Computed values

When Ti6FeCo (space group I4/mmm) is calculated with DFT (r2SCAN), the formation energy per atom is -0.11 eV per atom. We ran DFT (r2SCAN) on Bi3O2(PO4)2 (space group P-1) and found that its formation energy per atom is -1.81 eV per atom.